First-principles data

When Si7B6O23 [Ima2] is calculated with HSE06, the calculated Eg is 7.79 eV.
We ran r²SCAN+rVV10 on FeTlTe2 [C2/m] and found that its average volume per atom is 30.7 Å³ per atom.
When Hf2N2Te [I4/mmm] is calculated with r²SCAN+rVV10, the magnetization M is 0.00 Bohr magnetons per atom.
When YNi3CuAl [P2/m] is calculated with r2SCAN, the unsigned volume change on hydrogen uptake, per atom taken up is 2.9 Å³.
When La6CoBi2 [P21/c] is calculated with r2SCAN, the average volume per atom is 34.2 Å³ per atom.
We ran r²SCAN+U on CrLi3O4 [P-43m] and found that its magnetization M is 0.00 Bohr magnetons per atom.
When Co2N [Pnnm] is calculated with r²SCAN+rVV10, the magnetization M is 0.00 Bohr magnetons per atom.
When BaS [P63/mmc] is calculated with r2SCAN, the magnetization M is 0.00 Bohr magnetons per atom.
When CdZnCl4 [Pc] is calculated with r²SCAN+rVV10, the ρ is 3.53 g cm⁻³ and the cohesive energy (E_coh) is 2.78 eV/atom.
We ran r2SCAN on K2MnAsF [P4/nmm] and found that its largest local moment is 4.00 Bohr magnetons, its net magnetization is 0.00 T and its lowest energy among non-FM spin configurations, referenced to FM is -436 meV per magnetic atom.
When CaPb2IrO6 [P21/c] is calculated with r2SCAN, the formation energy from the elements is -1.52 eV/atom.
When Be3BaO4 [P6322] is calculated with r2SCAN, the average volume per atom is 10.8 Å³ per atom.